Calculated properties

Crystal; Symmetry; Case; Functional; CQ(⁶⁷Zn) [MHz]; Integrated spin magnetization in the atom's Voronoi volume [electrons]
wurtzite ZnO; P63mc; Ag on Zn's site next to a vacancy of O, charge +2, spin 1/2, about Cs symmetry, nucleus: Zn with 4 O at 1.96 to 1.98 Å, 3.52 Å from the atom with the most spin; r2SCAN on HSE06 geometries; 3.12; 0.009